ZnS (R3m): calculated and measured properties

Lattice constant a. Calculations give 3.734 Å with LDA. In the lab it is 3.82 Å (9R, hexagonal axes).

Lattice constant c. Calculations give 27.55 Å with LDA. In the lab it is 28.08 Å (9R, hexagonal axes).